Computed values

Formula & Case & Method & Remark & Result \\
\hline
a-SiO$_{2}$ with an OH site density of 4.1 sites/nm² & dicarbonyl(cyclopentadienyl)cobalt adsorbed on a full inhibitor layer of bis(dimethylamino)dimethylsilane (bound by SiMe2(NMe2)2 + H* → SiC4H12N* + C2H7N; 2.1 per nm²), 1.45 nm² periodic slab model & transition-state theory on rev-vdW-DF2//r²SCAN+rVV10 & not checked against measurements; one patch of a glass that a learned potential made; the slab has a lower form; with estimated vibrations & Arrhenius activation energy of molecular desorption at 250 °C 0.49 eV; log10 of the rate constant for non-dissociative desorption in s⁻¹ at 150 °C 11.3; log10 of the rate constant for non-dissociative desorption in s⁻¹ at 250 °C 12.5 \\
bare TiN(100) surface & reaction Ru(EtCp)2 → C14H17Ru* + H* (by C-H scission, on the surface's metal atoms; Ru(EtCp)2 = bis(ethylcyclopentadienyl)ruthenium) at a full inhibitor layer of benzaldehyde (bound by benzaldehyde → benzaldehyde*; 2.2 per nm²), 1.78 nm² periodic slab, gas held at 10 Pa & transition-state theory on optB88-vdW//r²SCAN+rVV10 & not checked against measurements; from a constrained structure, not a true saddle; with estimated vibrations & Arrhenius activation energy referenced to the adsorbed state at 250 °C 1.65 eV; log10 of the first-order rate constant for reaction of the adsorbed species, in s⁻¹, at 250 °C -2.4; log10 of the reactive sticking probability at 250 °C -11.6 \\
Si(100)-(2×1), with one H on each dimer atom, carrying the product of Mo(PhEt)2 → Mo(PhEt)* + PhEt (with further changes of bonds) & reaction MoH2(PhEt)* + H2 → MoH2(H2)* + PhEt, 1.18 nm² periodic slab, gas held at 10 Pa & transition-state theory on r²SCAN+rVV10 & not checked against measurements; a lower path may exist; the precursor's own reaction is doubtful; the products lie above the transition state & Arrhenius activation energy referenced to the adsorbed state at 250 °C 1.75 eV; log10 of the frequency factor for reaction of the adsorbed molecule in s⁻¹ at 250 °C 11.3; log10 of the first-order rate constant for reaction of the adsorbed species, in s⁻¹, at 250 °C -5.5; log10 of the reactive sticking probability at 250 °C -23.2 \\
clean Ir(111) surface & bis(cyclopentadienyl)ruthenium adsorbed, 1.02 nm² periodic slab model & transition-state theory on rev-vdW-DF2//r²SCAN+rVV10 & this method missed its lab check on desorption; crowded by its periodic images; the adsorbed molecule has a nearly broken bond & Arrhenius activation energy of molecular desorption at 250 °C 2.02 eV; log10 of the rate constant for non-dissociative desorption in s⁻¹ at 150 °C -5.8; log10 of the rate constant for non-dissociative desorption in s⁻¹ at 250 °C -1.2; log10 of the rate constant for non-dissociative desorption in s⁻¹ at 350 °C 1.9; log10 of the rate constant for non-dissociative desorption in s⁻¹ at 450 °C 4.1 \\